Simulation summary

Crystal & Space group & Case & Functional & Remark & Result & experiment \\
\hline
C11b NbSi2 & I4/mmm & (001) surface, 12.3 Å film & PBE & - & density of states within about 0.2 eV of the Fermi level 0.359 states/eV per atom & - \\
FeSi-type MnSi & - & - & RPBE & - & density of states within about 0.2 eV of the Fermi level 0.608 states/eV per atom; spin polarisation near the Fermi level -52.78 %; largest spin moment on one atom 1.022 μB & ordered moment 0.4 μB (B20, for Mn, approximate, helical ordered state) \\
Ta & - & (111) surface slab, about 10 Å thick, with Ti for the outermost Ta & PBE & - & density of states within about 0.2 eV of the Fermi level 1.411 states/eV per atom; spin polarisation near the Fermi level 8.25 %; largest spin moment on one atom 0.650 μB & - \\
Mn2Fe3 & - & (001) film, about 13 Å thick ({310} on the underlying cubic axes), with Co for the outermost Mn & PBEsol & - & density of states within about 0.2 eV of the Fermi level 1.203 states/eV per atom; spin polarisation near the Fermi level 21.60 %; largest spin moment on one atom 2.669 μB & - \\
Cu2Sb-type AlMnGe & - & (100) surface plane, 9.6 Å film & r2SCAN & - & density of states within about 0.2 eV of the Fermi level 0.391 states/eV per atom; spin polarisation near the Fermi level -29.54 %; largest spin moment on one atom 3.211 μB & - \\
MgTi & Pm-3m, No. 221 & (110) surface plane, 7.1 Å film & PBEsol & - & density of states within about 0.2 eV of the Fermi level 1.717 states/eV per atom & - \\
In2Sr & - & (10-10) surface slab, about 9 Å thick, with Mg for the outermost In & PBE & doubtful & density of states within about 0.2 eV of the Fermi level 0.740 states/eV per atom & - \\
Y2CO & R-3m, No. 166 & (10-10) surface plane, 4.0 Å film & PBE & - & density of states within about 0.2 eV of the Fermi level 0.513 states/eV per atom & - \\